N on C's site near the interface of nitrided SiO2 on the polar faces of 4H-SiC, 3.8 Å into the 4H-SiC from interface 1, the Si face, (0001), of 4H-SiC against nitrided SiO2 by HISS (remark: one site in one model; one charge is only metastable; the same calculation in HSE06 missed its lab check) => transition level above valence band of 4H-SiC (+1/0) 3.89 eV